Calculated properties

Task: estimate the r2SCAN meta-GGA result for the (0001) surface of LaTa7O19 [P-6c2].
Answer: adsorption energy of atomic hydrogen on a surface anion -0.42 eV

Q: What does r2SCAN meta-GGA give for a (0 0 1)-oriented YFe2Co2B surface [Cmmm, #65] (slab: large)?
A: The r2SCAN-calculated adsorption energy E_ads for COOH is -2.58 eV, the r2SCAN-calculated adsorption energy E_ads for HCOO is -3.29 eV and the r2SCAN adsorption energy difference (COOH minus HCOO) is 0.71 eV.

Q: What does the study of adsorption in HSE06+D4 (starting from r²SCAN's structures) give for a (1 1 1)-oriented YCu4Ag surface [F-43m, #216]?
A: The E_ads(S) from HSE06+D4 is -3.17 eV.

Task: estimate the r2SCAN meta-GGA result for NaSrHfSbO6 [F-43m, #216].
Answer: V/N 13 Å³/atom

Q: What does G₀W₀@r²SCAN give for MgAl2SiN4 [I-42m]?
A: The calculated spin-orbit-corrected G0W0 minimum direct gap is 5.51 eV and the calculated E_g,dir − E_g (G0W0+SOC) is 0.23 eV.

Q: What does r2SCAN meta-GGA give for the (31-2) surface of Nd4SmN4 [C2/m]?
A: The work function φ is 2.6 eV.

Task: estimate the r²SCAN+rVV10, for its lowest face result for Cs4TlBi3 [Pmm2].
Answer: E_surf 0.15 J m-2 and work function 2.01 eV

Task: estimate the HSE06 hybrid DFT result for GaAl2Te3 [C2/m, #12].
Answer: calculated energy gap 2.2 eV

Task: estimate the HSE06 hybrid DFT result for CaSnGeO5 [C2/c, #15].
Answer: calculated direct gap E_g^dir 4.53 eV

Q: What does DFT (PBEsol) give for Y2Mo2C3 [C2/m, #12]?
A: The net spin moment is 0.0 μB/atom.

Q: What does r2SCAN meta-GGA give for ilmenite-type CuVO3 [R-3]?
A: The splitting between the lowest and next conduction bands at the conduction band minimum is 0.20 eV, the closest approach in energy of the top valence band to the next lower band around the VBM is 0.00 eV, the lowest hole effective mass in any crystal direction is 4.25 m₀, the largest principal effective mass of holes is 4.88 m₀, the splitting between the spin-up and spin-down valence band maxima is 0.00 eV and the energy separation to the next band at the valence band maximum is 0.02 eV.

Q: What does a fit to the RPA's screening (on r²SCAN's bands) give for Ag2Al2Te3S [C2, #5]?
A: The inverse screening length is 1.19 Å⁻¹.